At the r²SCAN level, Y2NiIr (space group Fm-3m) shows a states at the Fermi level of 0.53 per eV per atom. At the r²SCAN+rVV10 level, Cu3ScTe4 (space group P-43m) shows a states at the Fermi level of 0.89 per eV per atom.